{"compound": "FePd₃Au(001) slab", "space_group": "C2/c, no. 15", "system": "slab thickness = 4.5 Å", "method": "DFT-PBEsol", "average nearest-neighbour interatomic distance [Å]": 2.610, "extent of the slab's atomic coordinates along the surface normal [Å]": 2.527, "minimum interatomic distance [Å]": 2.553}
{"compound": "TaTiV2Si2", "space_group": "P4mm", "method": "DFT-PBEsol", "remark": "doubtful", "mixing energy relative to TaVSi and TiVSi in the P4/nmm structure [meV per atom]": -16.12}
{"compound": "In₂SbTe", "space_group": "P4/mmm, no. 123", "system": "neutral Te vacancy defect, 32-atom supercell, referenced to the pure elements", "method": "BEEF-vdW", "remark": "doubtful: it includes the strain energy of another functional's geometry", "E_form [eV]": 1.03}
{"compound": "La₈As₃P₃N", "space_group": "R-3m, no. 166", "system": "neutral La vacancy defect (5-fold site), 30 atoms/cell", "method": "r2SCAN+SOC", "density of states within about 0.4 eV of the Fermi energy [states/eV per atom]": 0.410}
{"compound": "ZrIr", "space_group": "Cmcm", "method": "vdW-DF3-opt2", "theoretical electronic band gap [eV]": 0.00}
{"compound": "Y₂ScGa₆(10-10) slab", "space_group": "P6/mmm, no. 191", "system": "slab thickness = 6.3 Å", "method": "HISS", "remark": "doubtful: it includes the strain energy of another functional's geometry", "specific surface energy [J/m^2]": 1.27}
{"compound": "Ba₆SSe₃Te₂", "space_group": "C2/m, no. 12", "system": "neutral Ba vacancy defect (next to 2 S, 3 Se and 1 Te), 36 atoms/cell", "method": "DFT-PBEsol", "remark": "doubtful: the moment doesn't fit the electron count, so bands are partly filled on this k-mesh", "theoretical largest energy gap near the Fermi level [eV]": 1.761, "theoretical energy separation between the highest filled and lowest empty states [eV]": 0.000}
{"compound": "In5GaAs3Sb3", "space_group": "Pmm2", "system": "Si substituting for In (site 5 of 5), 1 in 10", "method": "DFT (LDA)", "theoretical energy separation between the highest filled and lowest empty states [eV]": 0.000}
{"compound": "ZnAs₂F₁₂", "space_group": "P-1, no. 2", "system": "Br replacing F (site 6 of 6), on 1 of 36 sublattice sites", "method": "mBEEF", "theoretical largest energy gap near the Fermi level [eV]": 2.255, "theoretical energy separation between the highest filled and lowest empty states [eV]": 2.255}
{"compound": "ZrNb₃C₂N₂(110) slab", "space_group": "P4/mmm, no. 123", "system": "slab thickness = 8.9 Å", "method": "DFT-PBEsol", "specific surface energy [J/m^2]": 1.57}
{"compound": "SnGeBi₄Te₈", "space_group": "P2/m, no. 10", "method": "DFT (LDA)", "remark": "doubtful: it includes the strain energy of another functional's geometry", "formation enthalpy [eV/atom]": -0.18}
{"compound": "RbHgBr₃(001) slab", "space_group": "C2/m, no. 12", "system": "slab thickness = 10.2 Å", "method": "DFT (LDA)", "electron affinity [eV]": 3.81}
{"compound": "Y₅CN₄(11-20) slab", "space_group": "R-3m, no. 166", "system": "slab thickness = 6.9 Å", "method": "HISS", "VBM depth below vacuum [eV]": 3.22}
{"compound": "ScNi₇", "space_group": "P-6m2, no. 187", "system": "neutral Ni vacancy defect (site 1 of 3), in the scandium-rich limit, using a cell of 24 atoms", "method": "DFT-PBEsol", "E_form [eV]": 2.13}
{"compound": "VMoPtNi", "space_group": "Pmmm, no. 47", "system": "Nb replacing vanadium, on 1 of 8 sublattice sites", "method": "DFT-HSE06", "substitution energy [eV]": 0.01}
{"compound": "CsTi₅Se₈", "space_group": "C2/m, no. 12", "system": "Bi replacing Se (site 3 of 4), on 1 of 16 sublattice sites", "method": "DFT-PBEsol", "substitution energy [eV]": 2.51}
{"compound": "Ca₂Cu₃ZnGe₄", "space_group": "P-4m2, no. 115", "system": "neutral native Ca interstitial, 30-atom supercell, referenced to the pure elements", "method": "DFT-r2SCAN", "remark": "doubtful", "E_form [eV]": 2.82}
{"compound": "MgCd4HgTe6", "space_group": "Cm", "system": "P substituting for Te (site 1 of 6), 1 in 18", "method": "DFT-HSE06", "remark": "doubtful: it includes the strain energy of another functional's geometry", "substitution energy [eV]": 2.01}
{"compound": "InSbSe", "space_group": "Cm", "system": "Te substituting for Se (site 2 of 2), 1 in 12", "method": "PET-MAD-S 1.6 (machine-learned potential)", "remark": "doubtful: it includes the strain energy of another functional's geometry", "substitution energy [eV]": 0.48}
{"compound": "BaSn₅Te₆", "space_group": "C2/m, no. 12", "method": "DFT-HSE06", "theoretical direct band gap [eV]": 0.852, "hole eff. mass (directional harmonic avg.) [m_0]": 0.118}
{"compound": "YMn₂GeSi", "system": "(100) film, ~8 Å thick, outermost Mn replaced by Fe", "method": "HSE03", "density of states within about 0.2 eV of the Fermi energy [states/eV per atom]": 0.508, "spin polarization around the Fermi energy [%]": 11.84, "largest on-site spin moment [μ_B]": 3.415}
{"compound": "Sc₄CoPd₂Zn", "space_group": "R-3m, no. 166", "system": "neutral Sc vacancy defect (next to 3 Co, 4 Pd, 6 Sc and 1 Zn), 32 atoms/cell", "method": "BEEF-vdW", "density of states within about 0.4 eV of the Fermi energy [states/eV per atom]": 0.687}
{"compound": "Ti₆AuGa₅(001) slab", "space_group": "Immm, no. 71", "system": "slab thickness = 5.9 Å", "method": "r2SCAN+SOC", "E_vac − EF [eV]": 4.04}
{"compound": "MnAl₂(010) slab", "space_group": "Fddd, no. 70", "system": "slab thickness = 3.9 Å", "method": "DFT-r2SCAN", "remark": "doubtful", "E_vac − EF [eV]": 4.41}
{"compound": "CsRbK2Lu4P4O2", "space_group": "Amm2", "method": "SCAN+rVV10", "remark": "doubtful: it includes the strain energy of another functional's geometry", "formation enthalpy [eV/atom]": -1.69}
{"compound": "Cr₈Rh(101) slab", "space_group": "I4/mmm, no. 139", "system": "slab thickness = 8.1 Å", "method": "OFR2", "density of states within about 0.2 eV of the Fermi energy [states/eV per atom]": 1.108}
{"compound": "MgAg₂SiS₄(100) slab", "space_group": "I-42m, no. 121", "system": "slab thickness = 13.7 Å", "method": "DFT-r2SCAN", "specific surface energy [J/m^2]": 0.81}
{"compound": "Sc₄Pt₂AuAg(11-20) slab", "space_group": "R-3m, no. 166", "system": "slab thickness = 9.3 Å", "method": "DFT-PBEsol", "specific surface energy [J/m^2]": 1.29}
{"compound": "Mg₂FeCu₇In₂", "space_group": "Cmm2, no. 35", "system": "two solute atoms near each other", "method": "r2SCAN+rVV10", "remark": "doubtful: it includes the strain energy of another functional's geometry", "binding energy Eb of the defect pair (negative for attraction) [eV]": -0.132}
{"compound": "Cs₂CuAuI₆", "space_group": "I4/mmm, no. 139", "system": "neutral native Cs interstitial, 30-atom supercell, referenced to the pure elements", "method": "DFT-r2SCAN", "E_form [eV]": -1.50}
{"compound": "KSb₄F₁₃", "space_group": "I-4, no. 82", "system": "neutral F vacancy defect (site 4 of 4), 36-atom supercell, referenced to the pure elements", "method": "DFT-PBEsol", "E_form [eV]": 4.58}
{"compound": "trinickel boride", "space_group": "I-42m, no. 121", "method": "PBEsol+DMFT", "largest long-lived d-shell local moment in the paramagnetic state [μ_B]": 0.115, "maximum instantaneous local moment of a d shell [μ_B]": 1.041, "quasiparticle mass enhancement": 1.462}